Calculated properties

| Formula | Space group | Case | Method | Remark | Result |
|---|---|---|---|---|---|
| the reaction Mo(CH2CHCH2)4* → Mo(CH2CHCH2)3(CH2CHCH)* + H* on Mo(110) precovered with 9.1 NH per nm² | - | 1.75 nm² cell | harmonic transition-state theory on r2SCAN+rVV10//rev-vdW-DF2 | the same calculation in rev-vdW-DF2 missed its lab check on clean surfaces' barriers; the layer has a lower arrangement that the search missed; the layer rearranges into a higher form than its reference, and a lower one may exist; a lower path may have been missed; any barrier to entering the layer is left out; may be too fast, as any rise to the separated fragments isn't counted | base-10 logarithm of the reaction probability per incident gas molecule at 300 °C, if not blocked by the layer 0.0 |
| zirconium disilicide | #63 | S interstitial migration, S sitting on an Si site, Si displaced, lowest-diffusivity direction, parallel to [010] | PBEsol + harmonic transition-state theory on rescaled r2SCAN geometries and vibrations | not checked against measurements; one saddle of the network is mostly a move of host atoms, with an assumed prefactor; most of the impurity would be trapped at vacancies, so a measured diffusivity would be lower | common logarithm of the diffusion constant in m² s⁻¹ at 100 °C -37.2; common logarithm of the diffusion constant in m² s⁻¹ at 400 °C -23.6; common logarithm of the diffusion constant in m² s⁻¹ at 800 °C -17.4; activation energy for diffusion from the Arrhenius slope at 400 °C 2.24 eV; base-10 logarithm of the Arrhenius prefactor for diffusion in m²/s at 400 °C -6.9 |
| monoclinic ZrO2 | P21/c | Nb on Zr's site, charge 0, spin 1/2, about C1 symmetry, nucleus: O with 1 Nb at 2.00 Å and 2 Zr at 2.10 to 2.15 Å, 2.0 Å from the atom with the most spin | DD-PBE0 on HSE06 geometries | the sign means little, as η is near 1 | eQV_zz/h at the ¹⁷O nucleus 1.47 MHz |
| a-In-Ga-O (cation ratio In:Ga = 1:5) | - | Ga atom (bonded to 4 O; 3.37 Å from the defect) at an O vacancy holding two H (charge 0; as two H on metals; the missing O was bonded to 1 In and 2 Ga; nearest metals Ga at 1.6 Å, Ga at 2.1 Å, In at 2.4 Å, Ga at 3.2 Å and Ga at 3.6 Å) | r2SCAN | not checked against measurements; a learned potential made the glass; with the core hole its sign may differ | initial-state Ga 1s core-level shift (CLS) from the mean Ga binding energy in the defect-free film -0.18 eV; initial-state Ga 1s core-level binding energy shift relative to the same atom in the defect-free structure -0.06 eV |
| intermediate in the aqueous cleavage of the Si-O bond of Si(C(CH3)3)(OH)2-OSiH3 (a cluster model of a low-k film or a silane's monolayer) by water | - | 3 further explicit waters, in pure water, associative path; at this point: adduct | B3LYP-D4/C-PCM | - | Si-O bond distance (bond to the leaving group) 1.770 Å |
| reaction Rh(CH2CHCH2)(CO)2* → Rh(CO)2* + CH2CHCH2* on Si-terminated MnP-type RhSi(011) (axes b < a < c) precovered with 3.8 CH2CHCH2 per nm² | - | surface cell area 1.58 nm² | RPBE//rev-vdW-DF2 | the layer has a lower arrangement that the search missed; the saddle has no imaginary mode on a rigid slab; the surface itself rearranges; the reactant is unbound in this method, so this means little | activation barrier relative to the adsorbed reactant 0.01 eV |
| Zr/GaSe monolayer with one upper-face Se monovacancy (one Zr atom, no substrate) | - | at the site where it settles coming from above | r2SCAN+rVV10 | this method missed its lab check | z − z_mid, with z_mid the mid-plane of the sheet 2.94 Å |
| amorphous In-Ga-Zn oxide (In:Ga:Zn = 5:1:6) | - | O atom (bonded to 2 In and 2 Zn; 2.53 Å from the defect) at an O vacancy holding one H (charge -1; as H on metal; the missing O was bonded to 3 In and 1 Zn; nearest metals Zn at 1.7 Å, In at 1.9 Å, In at 2.7 Å, Zn at 3.1 Å and In at 3.2 Å) | r2SCAN | such values missed their lab check; a learned potential made the glass; metals trap two of the electrons, and in HSE06 such forms are almost never as stable as charge +1 | ¹⁷O quadrupolar coupling constant C_Q 2.28 MHz; quadrupole asymmetry parameter η 0.12 |
| ligand-exchange pathway from ScBr3 + SiH2Cl2 to ScHBr2 + SiHBrCl2 in the gas phase | - | - | transition-state theory with Eckart tunneling on PBE0-D3(BJ)//ωB97X-D3(BJ) | not checked against measurements; in ωB97M-V at 300 °C it's limited by the products' separation, so only an upper bound | decadic logarithm of the reaction rate constant in cm³ per molecule per second at 100 °C in the high-pressure limit -27.4; decadic logarithm of the reaction rate constant in cm³ per molecule per second at 200 °C in the high-pressure limit -23.3; decadic logarithm of the reaction rate constant in cm³ per molecule per second at 300 °C in the high-pressure limit -20.6; decadic logarithm of the reaction rate constant in cm³ per molecule per second at 400 °C in the high-pressure limit -18.7 |
| a-In-Zn-O (cation ratio In:Zn = 1:3) | - | O atom (bonded to 1 In and 3 Zn; 2.94 Å from the defect) at an O vacancy with one H 3.4 Å away (charge -1; as H on metal; the missing O was bonded to 3 In and 1 Zn; the metals nearest to the vacant site are In at 1.7 Å, Zn at 2.0 Å, Zn at 2.2 Å, Zn at 2.7 Å and Zn at 3.0 Å) | r2SCAN | such values missed their lab check; a learned potential made the glass; it may ionize in a larger cell; metals trap two of the electrons, and in HSE06 such forms are almost never as stable as charge +1 | ¹⁷O quadrupolar coupling constant C_Q 4.09 MHz; quadrupole asymmetry parameter η 0.87 |
| gaseous MoO2Cl(NEt2) | - | name: chloro(diethylamido)dioxomolybdenum | G0W0@ωB97X-D3(BJ)//ωB97X-D3(BJ) | not checked against measurements | binding energy of occupied level 13, counted from the highest, with levels of like energy grouped 14.5 eV; binding energy of occupied level 14, counted from the highest, with levels of like energy grouped 15.0 eV; binding energy of occupied level 15, counted from the highest, with levels of like energy grouped 15.0 eV; binding energy of occupied level 16, counted from the highest, with levels of like energy grouped 15.5 eV; binding energy of occupied level 17, counted from the highest, with levels of like energy grouped 16.9 eV; binding energy of occupied level 18, counted from the highest, with levels of like energy grouped 17.4 eV |
| ligand-exchange pathway from WH(CH3)5 + AlH3 to WH2(CH3)4 + AlH2(CH3) in the gas phase | - | - | transition-state theory with Eckart tunneling on PBE0-D3(BJ)//ωB97X-D3(BJ) | not checked against measurements; in ωB97M-V at 300 °C it's limited by collisions, so only an upper bound; overstated, as the saddle lies below the reactants; the pair may be trapped as a complex | decadic logarithm of the reaction rate constant in cm³ per molecule per second at 100 °C in the high-pressure limit -9.4; decadic logarithm of the reaction rate constant in cm³ per molecule per second at 200 °C in the high-pressure limit -9.3; decadic logarithm of the reaction rate constant in cm³ per molecule per second at 300 °C in the high-pressure limit -9.3; decadic logarithm of the reaction rate constant in cm³ per molecule per second at 400 °C in the high-pressure limit -9.2 |
| hafnon (hafnium silicate) | - | Si(Hf)–V(Hf), lowest-energy configuration for each charge state | HSE06 | the supercell may bias an open shell's anisotropy; not checked against measurements | Fermi level above E_V at which the stable charge state changes between -1 and -2, for a hydrostatic volume change of -1.5% 1.532 eV; Fermi level above E_V at which the stable charge state changes between -1 and -2, for a hydrostatic volume change of +1.5% 1.449 eV; (-1/-2) charge transition level above the VBM at -2% biaxial strain in the (001) plane 1.566 eV; (-1/-2) charge transition level above the VBM at +2% biaxial strain in the (001) plane 1.397 eV; Fermi level above E_V at which the stable charge state changes between -1 and -2, for the lowest-energy defect orientation at -1% strain under uniaxial stress along [100] 1.508 eV; Fermi level above E_V at which the stable charge state changes between -1 and -2, for the lowest-energy defect orientation at +1% strain under uniaxial stress along [100] 1.470 eV |
| monoclinic HfO2 | P21/c | La on Hf's site next to W on Hf's site, charge -2, spin 3/2, about C1 symmetry, nucleus: W with 6 O at 2.03 to 2.20 Å, part of the defect and with the most spin | PBEsol on HSE06 geometries | transition-metal guests' couplings missed their lab check; much of the isotropic part may be the PAW potential's error; the PAW potential made test molecules' isotropic parts too large; the orbital term is left out, and may be large; the isotropic part lacks core polarization | isotropic component of the ¹⁸³W hyperfine interaction -96.4 MHz |
| rhombohedral LaAlO3 | R-3c | W on La's site | HSE06 | - | most positive thermodynamically stable charge state 3 e |
| OH-terminated α-cristobalite SiO2(101) with 4.9 OH nm⁻² as single silanols | - | reaction O-W(NtBu)2(NMe2)* + NH3 → O-W(NtBu)(NH2)(NHtBu)(NMe2)* (addition across a double bond; following O-H* + W(NtBu)2(NMe2)2 → O-W(NtBu)2(NMe2)* + HNMe2; the grafted W is bonded to one O of the surface), 1.63 nm² supercell | r2SCAN+rVV10 | - | Δμ_z (outward), adsorbed-product state minus pre-step surface 0.32 e Å |
| a shorted capacitor of wurtzite AlN (0001) between Ru(0001) electrodes | - | 8 cation planes thick, hcp Ru strained to fit the film, abrupt single-domain model, with 2/3 N added for each outermost cation at its top interface, polarized away from the top interface | r2SCAN+rVV10 | not checked against measurements | out-of-plane electric field E_z inside the film (negative if antiparallel to P) 7.5 MV/cm |
| diamond-cubic Ge | Fd-3m | In on Ge's site next to S on Ge's site, in its lowest form at each charge | HSE06 | - | Ω_rel for q = -1 with E_F at the valence-band maximum 12.3 Å3; trace of the relaxation volume tensor for q = -1, E_F at the CBM 4.2 Å3; (dE_f/dε_∥)_min over orientations, (001) biaxial strain, tension positive, q = -1, E_F = E_VBM -92 meV/%; upper bound over defect orientations of the formation energy change per unit tensile biaxial strain in the (001) plane, charge -1, Fermi level at VBM -32 meV/%; strain derivative of the defect formation energy for uniaxial stress along [110] (tensile strain positive), charge state -1, E_F at the VBM, minimum over defect orientations -95 meV/%; upper limit over orientations of the formation energy vs. tensile strain slope, uniaxial stress along [110], charge -1, Fermi energy at the valence band edge 4 meV/% |
| surface reaction H2(ad) → 2 H(ad) on Ru(10-15) with coadsorbed acetylacetonate (acac) at 2.4 nm⁻² | - | 1.69 nm² cell, acac: acetylacetonate | RPBE//rev-vdW-DF2 | it may split as it lands; the top lies below the separated reactants or products | activation barrier relative to the adsorbed reactant -0.10 eV |
| 8-formula-unit CaTiO3 perovskite supercell with 2 Na substituted for Ca and 2 Nb for Ti | - | stress-free P1 structure, one SQS configuration, axes of the pseudocubic cell with a ≤ b ≤ c | LDA | not checked against measurements; the perovskite cell's tilts and polarity may come from its cation order; the cell is polar, so this may be a frozen ferroelectric's response; includes local shifts around the defects | polarization P from ionic displacements and formal charges 14.7 μC cm⁻² |
| ZrN | Fm-3m | Sb migration by the vacancy mechanism, on N's site, paired with a vacancy of N | r2SCAN | not checked against measurements | solute–vacancy binding enthalpy at 0 K (positive when the pair is bound) 0.22 eV |
| (Sc, V):Hf0.5Zr0.5O2, antipolar orthorhombic Pbca, Sc/(all cations) = 9.38%, V/(all cations) = 9.38% | - | fully relaxed, single Hf13Zr13Sc3V3O64 SQS | r2SCAN | not checked against measurements | computed E_gap (counting any defect levels) 1.99 eV |
| H2O2* dissociation to 2 OH* on Rh(111) with 1.9 ethylcyclopentadienyl (EtCp) per nm² | - | surface cell area 1.57 nm² | rev-vdW-DF2 | this method missed its lab check on clean surfaces' barriers; any barrier to entering the layer is left out; the top lies below the separated reactants or products | E_TS relative to the gas-phase reactant -0.68 eV |
| the gas-phase silylation Ru(C2H5)Cp(CO)2 + SiH2Cl2 → Ru(SiHCl2)Cp(CO)2 + C2H6 | - | - | ωB97M-V//ωB97X-D3(BJ) | - | Eckart tunneling coefficient of the highest-lying transition state at 100 °C 1; Eckart tunneling coefficient of the highest-lying transition state at 200 °C 1; Eckart tunneling coefficient of the highest-lying transition state at 300 °C 1; Eckart tunneling coefficient of the highest-lying transition state at 400 °C 1 |
| In on Si's site near the interface of amorphous SiO2 on amorphous InGaZnO4 | - | 0.9 Å into the amorphous SiO2 from interface 2, at a site bonded to 4 O | r2SCAN | one site in one model; includes a wider rearrangement of the stack; involves a charge at which the stack's own anions bond to each other; not converged with the cell's size; the same calculation in HSE06 missed its lab check | effective correlation energy U_eff at charge state 0 1.05 eV |
| α-gallium nitride | - | Cd(Ga)–F(N), charge 0, spin 1/2, about C1 symmetry, nucleus: Ga with 4 N at 1.93 to 1.96 Å, 3.12 Å from the atom with the most spin | r2SCAN on HSE06 geometries | this charge is never the stable one | ⁶⁹Ga quadrupole coupling constant 2.97 MHz; ∫(ρ↑ − ρ↓) dV over the atom's Voronoi cell 0.011 electrons |
| the reaction SiH2I2* → SiHI2* + H* on Si-terminated tetragonal WSi2(112) precovered with 9.6 CO per nm² | - | 1.24 nm² cell | RPBE//rev-vdW-DF2 | the layer has a lower arrangement that the search missed; the surface itself rearranges; counts from the reactant's rearranged layer; the search may have missed a lower arrangement of the layer; may include a further rebuilding of the surface; the layer is metastable; only an estimate, as no saddle converged; the top lies below the separated reactants or products | E_TS relative to the gas-phase reactant 1.83 eV |
| F-for-O substitution in amorphous In-Zn oxide with 1 In to every 1 Zn | - | O site, d(O–In) = 2.10, 2.14, 2.17, 2.18 Å in the pristine structure | DD-PBE0 | a learned potential made the glass; not checked against measurements; one site in one model | Fermi level, counted upwards from the conduction band minimum, at which the ion takes two electrons and parts into a neutral O vacancy and a distant ion (charge +1) 0.32 eV |
| zinc-blende SiGe | F-43m | B on Ge's site next to interstitial F, an ordered alloy, charge -1, spin 1/2, about Cs symmetry, nucleus: B with 4 Si at 2.02 to 2.09 Å, part of the defect, 4.92 Å from the atom with the most spin | DD-PBE0 on HSE06 geometries | this charge is never the stable one; probably depends on the cell's size | isotropic component of the boron-11 hyperfine interaction -0.09 MHz; b(¹¹B) (A∥ = a + 2b) 0.18 MHz; ¹¹B quadrupolar coupling constant C_Q -0.39 MHz; ∫(ρ↑ − ρ↓) dV over the atom's Voronoi cell 0.001 electrons |
| antiparallel bilayer of Sb2Te3 in AbCaB BaCbA stacking | - | stacking listed bottom to top, anions in uppercase | optB86b-vdW | not checked against measurements; sensitive to the choice of valence shells | energy relative to AbCaB CbAcB stacking 157.81 meV per unit cell; vertical distance between the nearest atomic planes of adjacent layers 3.852 Å |
| non-crystalline In–Ga–Zn oxide with [In]:[Ga]:[Zn] = 1:3:2 | - | O atom (neighbours Ga at 1.88 Å (which has 5 O), Ga at 2.01 Å (5 O), Ga at 2.03 Å (5 O), Zn at 2.18 Å (5 O)), pristine structure from quench run 7, 1 eV line broadening, absolute energy scale set by the measured peak of ZnO | r2SCAN with half a core hole | not checked against measurements; a learned potential made the glass | O K-edge XAS peak cross-section (1st of 2 peaks) 1.41 Mb; O K-edge XAS intensity at the top of peak 2 of 2 (as a cross section) 1.04 Mb |
| pre-reactive complex for gas-phase ligand exchange between TiH3Br and SiH4 to form TiH4 and SiH3Br | - | spin multiplicity 1 | PBE0-D3(BJ)//ωB97X-D3(BJ) | not checked against measurements | 298 K enthalpy referenced to the isolated reactants -49.0 kJ mol⁻¹ |